At the r²SCAN+rVV10//rev-vdW-DF2 level, the dissociation of adsorbed HCOOH into COOH* and H* on Ru(10-15) bearing 1.2 2,4-dimethylpentadienyl per nm² (1.69 nm² cell, dmpd: 2,4-dimethylpentadienyl) (remark: the same calculation in rev-vdW-DF2 missed its lab check on clean surfaces' barriers; the clean surface was searched harder than the layer; the clean surface's cell may differ in width; the clean surface's value is doubtful) shows a ΔE_TS relative to the clean surface (gas-phase reference for both) of 0.33 eV.

According to HSE06-D3(BJ) on r²SCAN+rVV10 geometries, PtSSe (Se/Pt/S, bottom to top) atop monolayer SnS2, AbC BaC stacking (registry given bottom first, anions in caps, strained to a shared lattice constant a) (remark: not checked against measurements) has an electrostatic potential difference (vacuum above minus vacuum below) of -882.1 mV.

According to DFT (PBEsol), interstitial Cr in Si2N2O [Cmc21] (in the lowest form on its migration path) (remark: the supercell may bias an open shell's anisotropy; not checked against measurements) has an algebraically smallest eigenvalue of P_ij, the elastic dipole tensor, in the +1 charge state with E_F at the valence-band edge (positive if the crystal expands) of -4.9 eV, an intermediate principal component of the defect elastic dipole in charge state +1, Fermi energy at the valence-band maximum, positive for a defect that expands the host of -4.2 eV and a highest elastic dipole principal value for the defect with charge +1, Fermi level at the top of the valence band (expansion positive) of -3.0 eV.

At the r²SCAN+rVV10 level, the reaction Zn-O + H2S → Zn-SH + H-O of one molecule with one Zn-O bond in amorphous-phase InGaZnO4 (at one 1.97 Å bond picked for a low transition state and for a low product, with the attacked Zn bonded to 4 O, and the leaving O to 2 Zn and 2 In at angles of 84°, 113° and 166° to the bond) (remark: not checked against measurements; a learned potential made the glass; other bonds change too; the search is unsure in glasses with a metal) shows a reactant complex energy with respect to the isolated molecule and the empty glass of 0.98 eV.

According to DFT (PBEsol), the band of the Hf-O stretch of O bonded to Hf and Sn (one mode per cell) at the reacting site after the step Sn-O-H* + HfCl4 → Sn-O-HfCl3* + HCl (earlier: SnCl4 binds at O-H and loses Cl as HCl, then H2O replaces the grafted group's Cl with OH, releasing HCl (three times)) on α-cristobalite SiO2(101) surface with 4.9 single silanol groups per nm² (1.6 nm² surface cell) (remark: the product may have lower forms) has a mean bond length ⟨r⟩ of the stretching bonds of 1.979 Å.

According to r²SCAN + one-dimensional multiphonon theory with HSE06 coupling, the complex formed by an indium monovacancy and titanium at the indium position in bixbyite indium(III) oxide (first In site 6-coordinate by O, mean 2.18 Å, second In site 6-coordinate by O, mean 2.19 Å, spin-only moments 1 μB (charge -1) and 0 μB (charge -2), charge -1 in a higher-lying local minimum) (remark: one charge is never the lowest (negative U); such values missed their lab check badly, and real capture can be far faster) has an electron capture cross-section σ_n at 300 K via direct multiphonon emission, defect charge q = -1 before capture of 1.3e-17 cm².

According to HSE06 on r²SCAN geometries, Pb_Ge at the perfect screw dislocation in germanium [Fd-3m, No. 227] (Burgers vector 1/2⟨110⟩, line along ⟨110⟩, core structure: glide set, reconstructed with a double period, one defect per 16.1 Å of line) (remark: the same calculation in r2SCAN missed its lab check in Si; the clean core has a lower form, which was corrected for; an electronic state is unsure) has an E_b to the dislocation (q = 0, E_b > 0 attractive) of 0.32 eV.

According to harmonic transition-state theory on RPBE//rev-vdW-DF2, the surface reaction HCOOH_ads → HCOO_ads + H_ads on Rh(211) with 2.8 × 10¹⁴ cm⁻² of preadsorbed CH2CHCH2 (supercell area of 1.07 nm²) (remark: the reactant is unbound in this method, so this means little) has a log10 of the forward rate coefficient in s⁻¹ at 200 °C of 11.3, a log10 of the forward rate coefficient in s⁻¹ at 300 °C of 11.6 and a log10 of the forward rate coefficient in s⁻¹ at 400 °C of 11.8.